Calculated properties

Compound	Space group	System	Functional	Surface energy [J m⁻²]
GeTe6Ti	C2/m, monoclinic	(001) surface	r2SCAN+rVV10	0.25
TaMo2	I4/mmm	(103) surface	DFT (r2SCAN)	3.04